- HCO adsorbed on Ru(10-15): rev-vdW-DF2 nearest surface Ru distance from adsorbate C 2.08 Å, nearest surface Ru distance from adsorbate H 1.89 Å, nearest surface Ru distance from adsorbate O 2.16 Å, intramolecular C–H bond length of the adsorbed species 1.20 Å, intramolecular C–O bond length of the adsorbed species 1.37 Å